Simulation summary

In experiments on PbTiO3 (P4mm), the formation enthalpy is -1198.7 kJ/mol (macedonite, 298.15 K). DFT (PBEsol) gives PbTiO3 (space group P4mm) a ΔE_f of -2.39 eV atom⁻¹.